Formula & Method & Remark & E$_{b}$ of the adatom relative to the free atom (negative = bound) [eV] \\
\hline
single W atom adsorbed on a pseudomorphic Pd bilayer on Cu(100) & r2SCAN+rVV10 & this method missed its lab check on metal adatoms; a lower site may have been missed; the adatom is metastable, as it's lower once it enters or rearranges the surface; the adatom is partly embedded, or the surface buckles under it; the added element's arrangement is assumed & -7.670 \\
lone Ag ad-atom on Os(0001) & r2SCAN+rVV10 & this method missed its lab check on metal adatoms & -3.127 \\
isolated Pt adatom on monolayer MoS$_{2}$ under 3% biaxial tensile strain & rev-vdW-DF2 & the same calculation in r2SCAN+rVV10 missed its lab check on metal adatoms & -3.292 \\
isolated Ni adatom on Pt(111) under 1.5% biaxial tensile strain & DFT-PBEsol & the same calculation in r2SCAN+rVV10 missed its lab check on metal adatoms & -4.491 \\
isolated F atom adsorbed on the bare (10$\bar{1}$0) facet of wurtzite ZnO & DFT-PBEsol & not checked against measurements & -3.081 \\
individual Cl atom on an uncovered TaC(100) substrate & rev-vdW-DF2 & not checked against measurements & -3.877 \\
lone W adatom on 3% biaxially compressed Ti(0001) & DFT-PBEsol & the same calculation in r2SCAN+rVV10 missed its lab check on metal adatoms; the program warned about an electronic state; functionals disagree on its spin; the clean slab's structure differs between functionals & -7.105 \\
lone Re ad-atom on Ni(100) & RPBE & the same calculation in r2SCAN+rVV10 missed its lab check on metal adatoms; the adatom is metastable, as it's lower once it enters or rearranges the surface & -4.393 \\
lone P ad-atom on Mo(211) & r2SCAN+rVV10 & not checked against measurements; the slab's magnetism may be an artefact & -6.141 \\
isolated Pt adatom on Rh(111) under 3% biaxial tensile strain & RPBE & the same calculation in r2SCAN+rVV10 missed its lab check on metal adatoms & -4.065 \\
Fe adatom (single, isolated) on monolayer h-BN & r2SCAN+rVV10 & this method missed its lab check on metal adatoms & -0.390 \\
a single P adatom on monolayer 1T-HfS2 & rev-vdW-DF2 & not checked against measurements & -1.403 \\